First-principles data

CuSb2F12 (copper(II) hexafluoroantimonate) (space group #2) (at 300 K) was studied in r2SCAN+rVV10, where its 50% thermal conductivity accumulation frequency at 100 nm grain size equals 52 cm-1 and its 90% thermal conductivity accumulation frequency at 100 nm grain size equals 220 cm-1.
Within r2SCAN+U, Ni2AlO4 (nickel aluminum oxide) (space group #74) (remark: has imaginary modes; may be too low, without LO-TO splitting) is found to have a highest lattice vibrational frequency of 709 cm-1.
Hole-type charge carriers in FeGa3 (iron trigallide) (space group #136) was studied in HSE06 with spin–orbit coupling, where its absolute Seebeck coefficient S(T = 900 K) at doping level N = 1e+18 cm⁻³ equals 324 uV/K, its absolute Seebeck coefficient S(T = 900 K) at doping level N = 1e+19 cm⁻³ equals 525 uV/K, its absolute Seebeck coefficient S(T = 900 K) at doping level N = 1e+20 cm⁻³ equals 343 uV/K and its absolute Seebeck coefficient S(T = 900 K) at doping level N = 1e+21 cm⁻³ equals 158 uV/K.
Within r²SCAN, Ba3Pt2ZrO9 (space group P63/mmc) (at 600 K) is found to have a phonon thermal conductivity along the a axis of 1.8 W/(m K), a lattice thermal conductivity along the b axis of 1.8 W/(m K) and a lattice thermal conductivity along the c axis of 2.0 W/(m K).
Within r2SCAN with spin–orbit coupling, holes in CaZnOSe (space group P63mc) is found to have an absolute Seebeck coefficient S(T = 300 K) at doping level N = 1e+18 cm⁻³ of 444 uV/K, an absolute Seebeck coefficient S(T = 300 K) at doping level N = 1e+19 cm⁻³ of 253 uV/K, an absolute Seebeck coefficient S(T = 300 K) at doping level N = 1e+20 cm⁻³ of 106 uV/K and an absolute Seebeck coefficient S(T = 300 K) at doping level N = 1e+21 cm⁻³ of 47 uV/K.
Within r2SCAN+U and HSE06, Ba2VOF6 (space group #9) (remark: signs depend on the cell's orientation) is found to have a piezoelectric stress coefficient e31 of 0.11 C/m², a piezoelectric stress coefficient e32 of -0.06 C/m², a piezoelectric stress coefficient e33 of 0.53 C/m² and a piezoelectric stress coefficient e35 of -0.30 C/m².
Within r2SCAN with spin–orbit coupling, Pb2Te3 (lead telluride) (space group #15) (remark: The undoped crystal's own electrons and holes change the coefficient by 10 μV/K or more up to 10¹⁸ per cm³ at 300 K, up to 10¹⁹ at 600 K and up to 10²⁰ at 900 K, and the second set's often at heavier doping and lower temperature too. Those values hang on the gap, and on giving electrons and holes the same relaxation time. r2SCAN usually makes a gap too narrow. HSE06 gives these bands a gap of 0.42 eV) is found to have a Seebeck coefficient α (undoped, direction of maximum σ, T = 300 K) of 176 uV/K, a Seebeck coefficient α (undoped, direction of maximum σ, T = 600 K) of 131 uV/K, a Seebeck coefficient α (undoped, direction of maximum σ, T = 900 K) of 107 uV/K, an intrinsic Seebeck coefficient along the second most conductive axis at 300 K of -310 uV/K, an intrinsic Seebeck coefficient along the second most conductive axis at 600 K of -130 uV/K and an intrinsic Seebeck coefficient along the second most conductive axis at 900 K of -69 uV/K.
Within r2SCAN+U+rVV10, Fr3Fe2Cl9 (francium iron chloride) (space group #194) (at 300 K) is found to have a phonon frequency at which cumulative κ_lat reaches 50% of the total of 18 cm-1 and a phonon frequency at which cumulative κ_lat reaches 90% of the total of 47 cm-1.